{"compound": "tetragonal La2ScInN4", "space_group": "P4/mmm", "method": "PET-MAD-S 1.6 (machine-learned potential)", "G_Hill [GPa]": 85.64, "polycrystalline Young's modulus (Hill) [GPa]": 213.7, "elastic stiffness coefficient c11 [GPa]": 246.9, "elastic stiffness coefficient c12 [GPa]": 89.72, "elastic stiffness coefficient c13 [GPa]": 83.18, "elastic stiffness coefficient c33 [GPa]": 264.9}
{"compound": "orthorhombic Sn3SiO8", "space_group": "Immm", "method": "PET-OMat-S (machine-learned potential)", "G_Hill [GPa]": 88.41, "polycrystalline Young's modulus (Hill) [GPa]": 228.2, "νH": 0.290, "polycrystalline longitudinal sound velocity [km/s]": 6.949, "transverse elastic wave velocity in the polycrystal [km/s]": 3.776, "Debye temperature (elastic) [K]": 556.8}
{"compound": "orthorhombic Pd5Mn", "space_group": "Cmmm", "method": "SevenNet-l3i5 (machine-learned potential)", "G_Hill [GPa]": 58.80, "polycrystalline Young's modulus (Hill) [GPa]": 154.0, "νH": 0.310, "polycrystalline longitudinal sound velocity [km/s]": 4.463, "transverse elastic wave velocity in the polycrystal [km/s]": 2.343, "Debye temperature (elastic) [K]": 315.2}
{"compound": "tetragonal Sc3PtIn2", "space_group": "P4/mmm", "method": "MACE-MPA-0 (machine-learned potential)", "G_Hill [GPa]": 29.34, "polycrystalline Young's modulus (Hill) [GPa]": 77.38, "elastic stiffness coefficient c11 [GPa]": 104.7, "elastic stiffness coefficient c12 [GPa]": 46.59, "elastic stiffness coefficient c13 [GPa]": 65.57, "elastic stiffness coefficient c33 [GPa]": 77.21}
{"compound": "cubic Y6InBiCO", "space_group": "F-43m", "method": "MACE-MPA-0 (machine-learned potential)", "G_Hill [GPa]": 40.62, "polycrystalline Young's modulus (Hill) [GPa]": 102.0, "highest Γ-point phonon frequency of the simulation cell [1/cm]": 417.9, "alloy formation enthalpy from the Fm-3m parent compounds Y6InBiO2 and Y6InBiC2 [meV atom⁻¹]": -28.06, "νH": 0.256, "polycrystalline longitudinal sound velocity [km/s]": 4.394}
{"compound": "cubic Au3VTe4", "space_group": "P-43m", "method": "vdW-DF", "G_Hill [GPa]": 10.22, "polycrystalline Young's modulus (Hill) [GPa]": 27.45, "elastic stiffness coefficient c11 [GPa]": 40.83, "elastic stiffness coefficient c12 [GPa]": 23.23, "elastic stiffness coefficient c44 [GPa]": 11.29}
{"compound": "tetragonal Mg2RuPtCu4", "space_group": "I4/mmm", "method": "SevenNet-l3i5 (machine-learned potential)", "G_Hill [GPa]": 50.29, "polycrystalline Young's modulus (Hill) [GPa]": 133.7, "elastic stiffness coefficient c11 [GPa]": 210.6, "elastic stiffness coefficient c12 [GPa]": 73.34, "elastic stiffness coefficient c13 [GPa]": 109.9, "elastic stiffness coefficient c33 [GPa]": 167.8}
{"compound": "Al7PAs6", "space_group": "R3m", "method": "PET-OMat-S (machine-learned potential)", "G_Hill [GPa]": 40.89, "polycrystalline Young's modulus (Hill) [GPa]": 102.5, "elastic stiffness coefficient c11 [GPa]": 131.1, "elastic stiffness coefficient c12 [GPa]": 42.25, "elastic stiffness coefficient c13 [GPa]": 34.00, "elastic stiffness coefficient c33 [GPa]": 139.8}
{"compound": "orthorhombic TiTaNbMo3", "space_group": "Cmm2", "method": "PET-MAD-S 1.6 (machine-learned potential)", "G_Hill [GPa]": 53.08, "polycrystalline Young's modulus (Hill) [GPa]": 142.9, "νH": 0.346, "polycrystalline longitudinal sound velocity [km/s]": 4.693, "transverse elastic wave velocity in the polycrystal [km/s]": 2.279, "Debye temperature (elastic) [K]": 299.4}
{"compound": "tetragonal Na2Ca2AsP", "space_group": "P-4m2", "method": "GGA-PBEsol", "G_Hill [GPa]": 23.47, "polycrystalline Young's modulus (Hill) [GPa]": 58.24, "elastic stiffness coefficient c11 [GPa]": 67.75, "elastic stiffness coefficient c12 [GPa]": 25.50, "elastic stiffness coefficient c13 [GPa]": 19.12, "elastic stiffness coefficient c33 [GPa]": 74.23}
{"compound": "rhombohedral Hg3MgSe4", "space_group": "R3m", "method": "PET-OMat-S (machine-learned potential)", "G_Hill [GPa]": 14.90, "polycrystalline Young's modulus (Hill) [GPa]": 39.97, "elastic stiffness coefficient c11 [GPa]": 68.02, "elastic stiffness coefficient c12 [GPa]": 32.46, "elastic stiffness coefficient c13 [GPa]": 27.07, "elastic stiffness coefficient c33 [GPa]": 68.66}
{"compound": "Nb4AsP3", "space_group": "C2", "method": "PET-OMat-S (machine-learned potential)", "G_Hill [GPa]": 100.2, "polycrystalline Young's modulus (Hill) [GPa]": 253.1, "νH": 0.263, "polycrystalline longitudinal sound velocity [km/s]": 6.798, "transverse elastic wave velocity in the polycrystal [km/s]": 3.854, "Debye temperature (elastic) [K]": 500.1}
{"compound": "orthorhombic Cd3Zn2Se4Te", "space_group": "Imm2", "method": "GGA-PBEsol", "G_Hill [GPa]": 18.97, "polycrystalline Young's modulus (Hill) [GPa]": 50.79, "νH": 0.339, "polycrystalline longitudinal sound velocity [km/s]": 3.702, "transverse elastic wave velocity in the polycrystal [km/s]": 1.827, "Debye temperature (elastic) [K]": 204.5}
{"compound": "orthorhombic MgPt5", "space_group": "Cmmm", "method": "MACE-MPA-0 (machine-learned potential)", "G_Hill [GPa]": 75.33, "polycrystalline Young's modulus (Hill) [GPa]": 200.8, "νH": 0.333, "polycrystalline longitudinal sound velocity [km/s]": 4.097, "transverse elastic wave velocity in the polycrystal [km/s]": 2.052, "Debye temperature (elastic) [K]": 275.1}
{"compound": "rhombohedral MnWF6", "space_group": "R-3", "method": "PET-OMat-S (machine-learned potential)", "G_Hill [GPa]": 13.26, "polycrystalline Young's modulus (Hill) [GPa]": 29.67, "elastic stiffness coefficient c11 [GPa]": 27.71, "elastic stiffness coefficient c12 [GPa]": -5.60, "elastic stiffness coefficient c13 [GPa]": 12.16, "elastic stiffness coefficient c33 [GPa]": 41.72}
{"compound": "tetragonal LaAsO4 (lanthanum orthoarsenate)", "space_group": "I4_1/a", "method": "GGA-PBEsol", "G_Hill [GPa]": 51.77, "polycrystalline Young's modulus (Hill) [GPa]": 138.0, "elastic stiffness coefficient c11 [GPa]": 212.1, "elastic stiffness coefficient c12 [GPa]": 118.9, "elastic stiffness coefficient c13 [GPa]": 98.04}